DFT results

At the PET-MAD-S 1.6 (machine-learned potential) level, Al6Zr3HfSc2 in #44 (Imm2 order with 67% unlike pairs) shows an E_rel (reference: Imm2 ordering, 33% unlike pairs) of -4.499 meV per atom.